First-principles data

| compound | symmetry | case | functional | result | expt. |
|---|---|---|---|---|---|
| SrLu2O4 | Pnma, orthorhombic | temperature: 300 | r2SCAN | highest principal lattice thermal conductivity (LTC) at room temperature from an r2SCAN phonon BTE calculation 10.09 W/mK; average lattice thermal conductivity κL at room temperature without isotope scattering (Boltzmann transport equation, r2SCAN) 6.04 W/mK; four-phonon scattering fraction for heat-carrying modes at room temperature from the Boltzmann transport equation with r2SCAN 5.2 %; cutoff MFP giving half of the total lattice thermal conductivity at room temperature by the BTE with the r2SCAN meta-GGA 32.8 nm; BTE-calculated LTC along the a axis at room temperature using r2SCAN 4.12 W/mK; b-axis κl at room temperature obtained by solving the BTE with the r²SCAN functional 10.09 W/mK | - |
| Sr2AsBr | R-3m, rhombohedral | - | r2SCAN+rVV10 | G 21 GPa; Young's modulus 51 GPa | - |
| 8H-ZnS | P63mc, hexagonal | - | Boltzmann equation in the hybrid HSE06 | off-diagonal share of the lattice thermal conductivity at room temperature in an HSE06 BTE calculation 1.35 %; ratio of κL along the most conductive direction to that along the least conductive at room temperature (Boltzmann transport, HSE06) 1.35; phonon thermal conductivity κph in the direction where it is lowest, from the Boltzmann equation with HSE06 at room temperature 23.27 W/mK; mean ratio of phonon linewidth to phonon frequency at room temperature from the Boltzmann equation with HSE06 force constants 1.93 %; average κL at room temperature (HSE06, BTE) 28.72 W/mK; HSE06 mean lattice thermal conductivity κ_lat at room temperature including boundary scattering in 20 nm grains 3.77 W/mK | ZnS (F-43m): thermal conductivity = 27 W/(m K) (m-ZnS grade) |
| TaRhSi | Pnma, orthorhombic | - | r2SCAN | ΔHf -0.89 eV per atom | - |
| Li4NiSb2O8 | P21/c, monoclinic | - | r2SCAN+U | mass per unit volume 3.98 g/cm^3; energy above the lowest-energy combination of other phases 181 meV atom⁻¹ | - |
| Ti5BSb3 | P63/mcm, hexagonal | (0001) face | r2SCAN | surface energy 1.33 J/m^2 | - |
| Sc3N2S | P63/mmc, hexagonal | - | r2SCAN+rVV10, with independent particles | optical constant k of the film at 193 nm 1.61; index of refraction of the film at 193 nm 2.37 | - |
| KAlMo2O8 | P-3m1, trigonal | - | Meep, on r2SCAN with the gap of HSE06 | metalens zone efficiency at 532 nm 20.6 % | - |
| calcite-type MgCO3 | - | - | an optimally tuned hybrid | computed E_gap 9.34 eV | - |
| Cd3ZnSe4 | I-42m, tetragonal | - | HSE06 | computed Eg (direct) 1.63 eV; computed SOC-corrected band gap 1.49 eV; mass per unit volume 5.44 g/cm^3; energy above the lowest-energy combination of other phases 6 meV atom⁻¹ | - |
| HfTaNi6 | P-6m2, hexagonal | wavelength: 1240, thickness: 10 | r2SCAN | lowest plasma energy Ep over electric-field directions 2.57 eV; ratio of the two largest principal plasma energies (smaller/larger) 0.65; 1240 nm reflectivity 53 %; localised surface plasmon Q factor (−ε1/ε2) for 1240 nm light 0.00; perceptual lightness L* 81; a* -1 | - |
| Sc6GeS3 | C2/m, monoclinic | spin-orbit: if heavy | r2SCAN | lowest principal value of ρe-ph at room temperature from r2SCAN with any correction for spin-orbit interaction 38.12 μΩ cm; ratio of worst-direction to best-direction resistivity in r2SCAN, after any SOC correction 1.48; electrical resistivity due to phonon scattering at 77 K in the Ziman approximation, using r2SCAN with any correction for spin-orbit interaction 5.44 μΩ cm; temperature coefficient of the phonon-limited resistivity at room temperature (r2SCAN, with any spin-orbit correction) 0.380 % per K; Drude relaxation time at room temperature (r2SCAN, with any spin-orbit correction) 13.7 fs; unscreened plasma frequency (r2SCAN, spin-orbit corrected where applicable) 2.86 eV | - |
| La4O4SeS2 | Amm2, orthorhombic | - | r2SCAN | BTE-calculated LTC along the a axis at room temperature using r2SCAN 6.92 W/mK; b-axis κl at room temperature obtained by solving the BTE with the r²SCAN functional 8.04 W/mK; κL along c at room temperature (r2SCAN-BTE) 3.87 W/mK; cutoff MFP giving half of the total lattice thermal conductivity at room temperature by the BTE with the r2SCAN meta-GGA 35.4 nm; average lattice thermal conductivity κL at room temperature without isotope scattering (Boltzmann transport equation, r2SCAN) 6.33 W/mK; four-phonon scattering fraction for heat-carrying modes at room temperature from the Boltzmann transport equation with r2SCAN 5.0 % | - |
| PdGeF6 | R-3, rhombohedral | (0001) face | r2SCAN | surface energy 0.69 J/m^2 | - |
| La3Sn4 | Cmcm, orthorhombic | - | r2SCAN | ratio of the two largest principal plasma energies (smaller/larger) 0.99; α_sol (flat surface) 47 %; daylight transmittance at a film thickness of 10 nm 24 %; localised surface plasmon Q factor (−ε1/ε2) for 633 nm light 0.00; 633 nm reflectivity 52 %; reflectance contrast between polarisations at 633 nm 5 points | - |
| Hf6CoGa2 | P-62m, hexagonal | - | r2SCAN | ΔHf -0.39 eV per atom | - |
| Li2Tl2GeTe4 | Fmm2, orthorhombic | - | r2SCAN+rVV10 | maximum acousto-optical figure of merit n⁶p²/(ρv³) for longitudinal sound waves 501.25 10⁻¹⁵ s³/kg; maximum Brillouin figure of merit n⁷p²/(ρv) 3422.4 10⁻⁹ m² s/kg; pressure dependence of the mean index of refraction d⟨n⟩/dP 83.35 10⁻³ per GPa; maximum stress-optic coefficient 122.9 per TPa | - |
| BaMn3O6 | C2/m | (010) surface | r2SCAN | surface energy 0.66 J/m^2 | - |
| Ti3ZnN | Cmcm, orthorhombic | - | r2SCAN | ΔHf -1.00 eV per atom | - |
| CoPd3Bi8 | P2/m | (001) surface, no spin | r2SCAN+rVV10 | surface energy 0.85 J/m^2 | - |
| BiGaTeO6 | P312, trigonal | - | r2SCAN | pressure coefficient dν/dP of the highest optical mode at Γ 4.57 cm⁻¹ per GPa; mode Grüneisen parameter of the highest-frequency zone-center phonon 0.95; dω/dP of the highest Raman-active mode 4.57 cm⁻¹ per GPa; minimum Grüneisen parameter of zone-center modes above 50 cm⁻¹ 0.20; bulk modulus under hydrostatic pressure 147 GPa; highest Γ-point phonon frequency without LO–TO splitting 705 cm-1 | - |
| Mg2NiNb2O8 | C2/c, monoclinic | temperature: 300 | HSE06 | HSE06-BTE ratio of four-phonon to total scattering for heat-conducting modes at room temperature 6.0 %; phonon mean-free-path at a normalised accumulated thermal conductivity of 0.5 at room temperature (Peierls–Boltzmann equation, HSE06) 30.6 nm | - |
| Ba2W3O10 | C2/m, monoclinic | (001) face | r2SCAN | surface energy 0.67 J/m^2 | - |
| NiInSb | F-43m | (111) surface, no spin | LDA | surface energy 0.78 J/m^2 | - |